Simulation summary

Formula	Space group	Case	Method	Remark	Result
4H-SiC	P63mc	P on C's site next to interstitial C	HSE06	P_C–C_i(+3) has rearranged away from the named sites	transition level above valence band (+3/+2) 0.52 eV; transition level below conduction band (+3/+2) 2.62 eV
fergusonite LuNbO4	C2/c	interstitial O	HSE06	-	transition level above valence band (+2/0) 0.68 eV; transition level below conduction band (+2/0) 4.55 eV; transition level above valence band (0/-2) 2.81 eV; transition level below conduction band (0/-2) 2.41 eV
TiSnO$_{3}$	#11	H$_{\mathrm{i}}$	r²SCAN+rVV10 with HSE06 band edges	further charges may be stable	transition level above valence band (+1/0) 2.16 eV; transition level below conduction band (+1/0) 0.93 eV; transition level above valence band (0/-1) 2.19 eV; transition level below conduction band (0/-1) 0.89 eV
CaY$_{2}$ZrO$_{6}$	#146	N$_{\mathrm{O}}$, site 9b at 0.01 0.37 0.78	r²SCAN with HSE06 band edges	-	transition level above valence band (+3/+2) 1.32 eV; transition level below conduction band (+3/+2) 4.91 eV; transition level above valence band (0/-1) 2.33 eV; transition level below conduction band (0/-1) 3.90 eV
KNaNdTaO5	P4/nmm	Mg on Nd's site	HSE06	further charges may be stable; 4f levels left out	transition level above valence band (+1/-1) 1.21 eV; transition level below conduction band (+1/-1) 3.76 eV
β-silver aluminium oxide	-	Mg$_{\mathrm{Al}}$	HSE06	further charges may be stable	transition level above valence band (0/-1) 0.67 eV; transition level below conduction band (0/-1) 1.72 eV
kyanite (Al$_{2}$SiO$_{5}$)	#2	V$_{\mathrm{Al}}$, site 2i at 0.04 0.32 0.3	r²SCAN with HSE06 band edges	further charges may be stable	transition level above valence band (-2/-3) 3.75 eV; transition level below conduction band (-2/-3) 3.95 eV
Ba$_{2}$Ca(BO$_{3}$)$_{2}$	#12	Li$_{\mathrm{Ca}}$	DD-RSH-CAM	further charges may be stable	transition level above valence band (0/-1) 2.20 eV; transition level below conduction band (0/-1) 5.62 eV